Calculated properties

amorphous InGaZnO4 of low density (5.53 g/cm³), O atom (bonded to 2 In and 1 Zn; 3.60 Å from the defect) at an O vacancy holding two H (charge 0; as two H on metals; the missing O was bonded to 2 In and 1 Zn; nearest metals In at 2.0 Å, Zn at 2.1 Å, In at 2.1 Å, Zn at 3.6 Å and Zn at 3.6 Å)
functional: r2SCAN
remark: not checked against measurements; a learned potential made the glass; with the core hole its sign may differ
initial-state O 1s core-level binding energy shift relative to the O average in the defect-free film: -0.51 eV
initial-state ΔBE(O 1s) vs. the same atom without the defect: 0.12 eV